Calculated properties

When Co4ZnGa3 [P4/mmm] is calculated with r2SCAN, the mean atomic volume is 11.7 A^3/atom.
When Au4GaGe [P2/m, monoclinic] is calculated with r2SCAN, the mean atomic volume is 18.1 A^3/atom.
When CuMg2WO6 [P1, triclinic] is calculated with r2SCAN, the mean atomic volume is 11.0 A^3/atom.
When TiSn2 [Fddd] is calculated with r2SCAN, the mean atomic volume is 22.4 A^3/atom.
When LaTiSb3 [Pbcm, orthorhombic] is calculated with r2SCAN+rVV10, the mean atomic volume is 26.6 A^3/atom.
We ran r2SCAN on Sc3TlC [Pm-3m, cubic] and found that its mean atomic volume is 18.7 A^3/atom.
We ran r2SCAN on LaCo4Ga6 [P-6m2, hexagonal] and found that its mean atomic volume is 15.3 A^3/atom.
When La4In3Si [Pmm2, orthorhombic] is calculated with r2SCAN, the mean atomic volume is 31.4 A^3/atom.
When PtCu6Zn [P4/mmm, tetragonal] is calculated with r2SCAN, the mean atomic volume is 12.2 A^3/atom.
We ran r2SCAN on ScTi2NbN4 [P2/m] and found that its mean atomic volume is 10.2 A^3/atom.
We ran r2SCAN on Mn3Pt4Au [Pmmm, orthorhombic] and found that its mean atomic volume is 15.2 A^3/atom.
When C17H13F3N2O3S [P-1, triclinic] is calculated with r2SCAN+rVV10, the mean atomic volume is 10.7 A^3/atom.
When PrAgPb [P6_3mc, hexagonal] is calculated with r2SCAN, the mean atomic volume is 26.8 A^3/atom.
We ran r2SCAN on Zr3Pt2AuAl3 [P-62m, hexagonal] and found that its mean atomic volume is 18.0 A^3/atom.
When SrCaSmBiO6 [P-1, triclinic] is calculated with r2SCAN, the mean atomic volume is 14.8 A^3/atom.
We ran r2SCAN on Ta4Cr2Al3C3 [C2/c, monoclinic] and found that its mean atomic volume is 13.5 A^3/atom.